First-principles data

GFN1-xTB (tight binding) gives lonsdaleite (C) (P63/mmc) (at 2 GPa) a calculated E$_g$ (direct) of 5.736 eV. Experimentally, C (diamond, Fd-3m) at ambient pressure has a smallest direct gap of 7.4 eV (single crystal, 300 K, type IIa, optical).